First-principles data

[PBEsol ΔSCF on r2SCAN+rVV10 geometries] SiO2(101) (α-cristobalite, single SiOH: 4.9 nm⁻²), N atom (in C2H8NSi; bonded to H, C and Si; accepting an H bond from O, donating an H bond to O) of the adsorbed product of the step O-SiH2(NEt2)* → O-SiH2(NHEt)* + CH2=CH2 (earlier: SiH2(NEt2)2 binds at O-H and loses NEt2 as HNEt2), areal coverage of 0.61 per square nanometer (remark: not checked against measurements; the product may have lower forms): core-level N 1s binding-energy shift (relative to N bonded to 2 C and Si in gaseous SiH2(NEt2)2) = 0.76 eV
[r²SCAN] planar-constrained hexagonal h-AlN with 16.7% of the cations replaced by Lu, lattice-matched in plane to wurtzite (0001), biaxially strained by -3%, one SQS supercell (Al40Lu8N48) (remark: not checked against measurements): a-axis lattice constant = 3.115 Å, unit-cell edge c = 5.052 Å
[HSE06 on r2SCAN geometries] interstitial Ni atom in OSG (SiCOH) with two methyl groups per three Si atoms, net charge +2, Fermi energy at midgap, cell average over ground-state sites (remark: not checked against measurements; the glass is a bond-switching model): solution energy relative to an isolated Ni atom = -0.03 eV
[r2SCAN with semicore states] low-density non-crystalline InGaZnO4 (mass density 5.53 g/cm³), O atom (bonded to 1 Ga and 2 Zn at 1.83 to 1.96 Å), quenched sample no. 2, free of defects (remark: such values missed their lab check; a learned potential made the glass): NQCC C_Q for ¹⁷O = 3.06 MHz
[r²SCAN] cubic indium sesquioxide, Si_i, at the energy minimum of the migration path (remark: not checked against measurements): lowest of the three principal elastic dipole components, charge +4, Fermi level pinned to the VBM (positive = lattice dilation) = 24.6 eV, middle eigenvalue of the elastic dipole tensor, charge state +4, EF at the valence band maximum (positive for lattice expansion) = 27.5 eV, largest eigenvalue of the defect force-dipole tensor at charge +4, with the Fermi level at the valence band edge (positive when the defect expands the lattice) = 32.2 eV
[r2SCAN+rVV10] initially clean monoclinic HfO2(-111) with 3.1 HF per nm² adsorbed, A = 1.31 nm² per surface cell (remark: a rebuilt layer, which a real surface needn't reach; from a provisional projection): mean ICOHP per F-Hf bond, added F with 1 Hf neighbors = -6.20 eV, average covalent bond order ICOBI between F and Hf for newly added F bonded to 1 Hf = 0.70
[r2SCAN ΔSCF] amorphous oxide with a metal composition of In:Ga:Zn = 4:1:1, O atom (of a hydroxyl; neighbours In at 2.12 Å (which has 5 O), In at 2.21 Å (6 O), Zn at 2.36 Å (5 O); H at 0.984 Å; 0.98 Å from the defect) at interstitial H (charge +1; as a hydroxyl; nearest metals Ga at 2.5 Å, In at 2.5 Å, In at 2.5 Å, Zn at 2.7 Å and In at 3.3 Å) (remark: a learned potential made the glass; without the cell's charged background, about 0.2 eV higher per unit of positive charge): XPS chemical shift ΔEb of the O 1s level relative to its mean in the defect-free film = 1.73 eV
[rev-vdW-DF2] Ni(CH2CHCH2)Cp adsorbed on Ni/Si-terminated NiSi(111): shortest Ni-Si distance (adsorbate Ni, surface Si) = 2.31 Å, shortest C-Si distance (adsorbate C, surface Si) = 1.91 Å, longest intra-adsorbate Ni-C bond length = 2.20 Å, longest C-C bond length in the adsorbate = 1.50 Å
[r²SCAN] InAs (F-43m) with Ge on 3.12% of the In sites (5.6×10²⁰ cm⁻³), periodic array of neutral dopants, at the undoped r2SCAN+rVV10 lattice, no spin-orbit coupling (remark: the same calculation in HSE06 missed its lab check): theoretical bandgap shift upon doping, measured between the host-like band edges = -0.131 eV
[DD-PBE0 on HSE06 geometries] diamond cubic Si (Fd-3m), Tc on Si's site, charge +1, spin 1, about Td symmetry (remark: not fully relaxed): total net spin on silicon atoms = 0.31 electrons, total net spin on technetium atoms = 1.69 electrons
[transition-state theory on rev-vdW-DF2//r2SCAN+rVV10] clean TiN(100) surface, reaction [C6H6N]* + Ru(C6H6)(chd) → [C6H6N]Ru(C6H6)* + chd (Ru(C6H6)(chd) = (benzene)(1,3-cyclohexadiene)ruthenium) at a full inhibitor layer of aniline (bound by aniline → C6H6N* + ½ H2; 4.5 per nm²), 1.78 nm² supercell, gas pressure 10 Pa (remark: not checked against measurements; from a constrained structure, not a true saddle; the final products' energy is unknown; with estimated vibrations): log10 of the net rate per site in s⁻¹ at 150 °C, ignoring competing reactions = -62.4, log10 of the net rate per site in s⁻¹ at 250 °C, ignoring competing reactions = -50.7, log10 of the net rate per site in s⁻¹ at 350 °C, ignoring competing reactions = -42.7
[ωB97M-V//PBE0-D3(BJ)] gas-phase reaction Fe(CO)4(py) → Fe(CO)4 + pyridine, py: pyridine (remark: this method missed its lab check; unsure, as CCSD(T) disagrees; a ground state's spin is unsure): bond dissociation enthalpy at 298 K = 101.7 kJ/mol, Gibbs free energy of reaction at 298 K and 1 bar = 46 kJ/mol, Gibbs free energy of reaction at 500 K and 1 bar = 5 kJ/mol, Gibbs free energy of reaction at 700 K and 1 bar = -34 kJ/mol
[r2SCAN ΔSCF on r2SCAN+rVV10 geometries] bare Rh(111), surface Rh atom (bonded to 9 Rh, and to 2 Si of the adsorbate; 0.2 Å above the adsorbate-free surface's top heavy atom) beside reacted Si2H6 (split into H2Si2 (on Rh) and 4 × H (on Rh)), coverage 1.01 per nm² (remark: its lab check passed, but had no case like this; other products may be lower): Rh 3d5/2 core-electron binding energy (CEBE) from EF on a scale anchored to one measured line = 307.31 eV, Rh 3d5/2 binding energy shift relative to the substrate peak = 0.09 eV, Rh 3d5/2 XPS shift due to initial-state effects, measured from the substrate's own peak = -0.26 eV, final-state contribution to the Rh 3d5/2 core-level shift relative to the substrate peak = 0.35 eV
[HSE06 on r2SCAN+rVV10 geometries] polar Pca2₁ HfO2 containing Mg on 3.12% of cation sites together with compensating O-site vacancies on 1.56% of O sites, (111) film, 0% epitaxial strain, one Hf31MgO63 SQS supercell (remark: not checked against measurements): theoretical electronic band gap (counting any defect levels) = 5.37 eV
[rev-vdW-DF2] 5-layer stack of MoS2 in AbA BcB AbA BcB CbC stacking, sites labeled bottom to top, uppercase for anions and lowercase for cations (remark: not checked against measurements): lattice parameter fixed to that of the isolated monolayer = 3.163 Å, interlayer binding energy Eb per interface = 22.69 meV/Å^2, electrostatic potential jump from the vacuum below to the vacuum above = -63.1 mV, 2D polarization Pz (+z upward, normal to the layers) = -0.559 pC/m
[r²SCAN] w-AlN:Sc with Sc at 50% of cation sites, (0001) film, +1% epitaxial strain, one Al24Sc24N48 SQS supercell (remark: the same calculation in r2SCAN+rVV10 missed its lab check): electromechanical coupling coefficient k_t² = 45.5 %
[LC-ωPBE-D3(BJ)/SMD//B3LYP-D4 with no outer waters] aqueous conversion of [Ag(C3H4N2)(H2O)3]⁺ (roughly tetrahedral, singlet, ligand bound by 1 ring N, protonated at ring N) to [Ag(C3H4N2)(H2O)]⁺ (linear, singlet, ligand bound by 1 ring N, protonated at ring N), balanced by liquid water; ligand, in any protonation state: pyrazole (remark: not checked against measurements): ΔG° at 25 °C = -19.8 kJ/mol
[CCSD(T)//ωB97X-D3(BJ)] gas-phase ion-pair formation e⁻ + AlH3(NEtMe2) → AlH2(NEtMe2)⁺ + H⁻ + e⁻ (remark: not checked against measurements): thermodynamic threshold (T = 0 K) = 8.09 eV
[GGA-PBEsol] interstitial O in a bcc Mo Σ27 (1 -4 1)/(-11 -4 5) asymmetric GB with 35.4° misorientation, number 27 of 87 candidate sites, most stable first, ranked by a machine-learned force field, solute areal density 0.79 nm⁻² (remark: not checked against measurements): segregation energy E_seg, referenced to the lowest-energy site in bulk Mo (negative means segregation is favorable) = -1.94 eV
[r²SCAN] amorphous oxide with a metal composition of In:Ga:Zn = 4:2:3, O atom (bonded to 2 In and 2 Zn; to 3 In and 1 Zn without the defect; 2.19 Å from the defect) at an O vacancy (charge +2; the missing O was bonded to 1 In, 1 Ga and 1 Zn; nearest metals Zn at 2.2 Å, In at 2.2 Å, Ga at 2.3 Å, Zn at 3.3 Å and In at 3.4 Å) (remark: such values missed their lab check; a learned potential made the glass): NQCC C_Q for ¹⁷O = -3.38 MHz, ηQ = 0.79
[r²SCAN] Ru substituting for Al at the (112)[1-10] symmetric tilt grain boundary in θ-CuAl2, substituting on the most compressed Al site, one solute atom per 0.83 nm² (remark: not checked against measurements; a lower, rearranged form isn't counted): solute segregation energy, referenced to a substitutional site in bulk CuAl2 (negative values favour segregation) = -0.79 eV
[ωB97M-V//ωB97X-D3(BJ)] gaseous EtCp, name: ethylcyclopentadienyl radical (remark: not checked against measurements): vertical first electron affinity = 1.41 eV, vertical detachment energy of the anion = 1.88 eV
[ωB97M-V//ωB97X-D3(BJ)] gas-phase reaction Si(OCH3)3(CH2CH2CH3) + Si(O)(OSiH3)2 → Si(OCH3)(OSiH3)2(OSi(OCH3)2(CH2CH2CH3)), second reactant: a molecular model of a silanone, which is an Si=O; surface modeled: silica (remark: not checked against measurements): enthalpy change of the reaction at 298 K = -339.1 kJ/mol, ΔG of reaction at 100 °C and 1 bar = -262.5 kJ/mol, ΔG of reaction at 200 °C and 1 bar = -241.5 kJ/mol, ΔG of reaction at 300 °C and 1 bar = -220.6 kJ/mol, ΔG of reaction at 400 °C and 1 bar = -199.8 kJ/mol
[DFT-LDA] ilmenite-type CaSnO3, stress-free (remark: not checked against measurements; the ilmenite-type cell's phonons weren't tested): energy above the perovskite phase = 63.8 meV per formula unit
[HSE] rutile TiO2 (P42/mnm), vacancy of O next to a vacancy of Ti, charge -1, spin 1/2, about C1 symmetry, nucleus: Ti with 6 O at 1.88 to 2.01 Å, 2.01 Å from the atom with the most spin (remark: this charge is never the stable one): p-projected spin magnetization within the atom's PAW sphere = -0.003 electrons, d contribution to the site's PAW-sphere spin magnetisation = -0.029 electrons
[optB88-vdW//rev-vdW-DF2] the reaction CH2C* → CH2* + C* on Ru(0001) (remark: not checked against measurements): surface reaction energy ΔE, each adsorbate in its own cell = 0.28 eV
[ωB97M-V//ωB97X-D3(BJ)] gaseous In(acac), name: (acetylacetonato)indium (remark: the ion is at best metastable): C 2p contribution to the orbital occupied by the extra electron at the optimized anion geometry = 62 %, O 2p contribution to the orbital occupied by the extra electron at the optimized anion geometry = 23 %, H 1s contribution to the orbital occupied by the extra electron at the optimized anion geometry = 9 %, residual weight of the relaxed anion's extra-electron orbital after projecting out the occupied free-atom shells = 6 %, excess-electron orbital RMS radius (optimised anion) = 2.1 Å
[r²SCAN] H interstitial in 3:1:1 (In:Ga:Zn) amorphous In-Ga-Zn oxide, -1 charge state, Zn–OH–In hydroxyl, d(Zn–O) = 1.88 Å, d(In–O) = 2.19 Å, d(H···O) = 1.94 Å to the next O (remark: a learned potential made the glass; this method's wavenumbers just missed their lab check): O-H stretching vibration wavenumber without anharmonic correction = 3602 cm⁻¹, length of the O–H bond = 0.973 Å, Bader charge of H = 0.60 e
[a collision-limit estimate on r2SCAN-D4//PBE0-D3(BJ)] gas-phase reaction SiH3(NEtMe) → SiH3 + NEtMe (remark: not checked against measurements): log10 of the upper limit to the high-pressure-limit rate constant (s⁻¹) at 200 °C = -18.2, log10 of the upper limit to the high-pressure-limit rate constant (s⁻¹) at 300 °C = -11.7, log10 of the upper limit to the high-pressure-limit rate constant (s⁻¹) at 400 °C = -7.2
[r2SCAN+rVV10] La-doped monoclinic Hf0.5Zr0.5O2 (P21/c) with La on 6.25% of cation sites and charge-compensating vacancies on 1.56% of O sites, +3% biaxial strain relative to the polar phase's (111) plane, lowest-energy orientation for this phase, one Hf15Zr15La2O63 SQS cell (remark: not checked against measurements): mean static dielectric constant at fixed strain = 20.7, out-of-plane static permittivity at fixed strain, long axis about 55° and twofold axis about 55° from the film normal, with the normal inside the obtuse monoclinic angle = 20.6, orientationally averaged ε∞ = 4.82, smallest principal static relative permittivity, strain-clamped = 17.5, intermediate principal component of the static permittivity tensor (clamped) = 21.1, largest principal static dielectric constant at fixed strain = 23.6
[ωB97M(2)//PBE0-D3(BJ)] gas-phase reaction ScCp3 → ScCp2 + Cp (remark: not checked against measurements): bond dissociation enthalpy at 298 K = 318.9 kJ/mol
[r²SCAN] YAl3N4 (yttrium aluminum nitride) (Cm), P_Y, alloy with an ordered atomic arrangement: net atomic charge of P from Bader analysis, defect charge state +2 = 3.45 e, net atomic charge of P from Bader analysis, defect charge state 0 = 1.95 e